First-principles data

crystal & symmetry & case & method & result \\
\hline
NiAl & Pm$\bar{3}$m, cubic & one He atom captured by the Ni monovacancy, He adjacent to 8 Al and 6 Ni & r²SCAN & vibrational energy ħω of He in the fixed host (lowest of three modes) 62 meV; vibrational energy ħω of He in the fixed host (middle of three modes) 62 meV; vibrational energy ħω of He in the fixed host (highest of three modes) 62 meV \\
WC & P-6m2 & He migration by the interstitial mechanism, at the highest saddle for diffusion in three dimensions, He next to 1 C and 2 W, host C displaced off the lattice sites & r²SCAN & vibrational energy ħω of He in the fixed host (lower of two modes across the path) 93 meV; vibrational energy ħω of He in the fixed host (higher of two modes across the path) 142 meV \\
TaC & Fm$\bar{3}$m, cubic & one He atom captured by the C monovacancy, He adjacent to 3 Ta and 3 C & r²SCAN & vibrational energy ħω of He in the fixed host (lowest of three modes) 47 meV; vibrational energy ħω of He in the fixed host (middle of three modes) 47 meV; vibrational energy ħω of He in the fixed host (highest of three modes) 62 meV \\
Ta & P42/mnm & He migration by the interstitial mechanism, at the highest saddle for diffusion in three dimensions, He next to 3 Ta & r²SCAN & vibrational energy ħω of He in the fixed host (lower of two modes across the path) 81 meV; vibrational energy ħω of He in the fixed host (higher of two modes across the path) 101 meV \\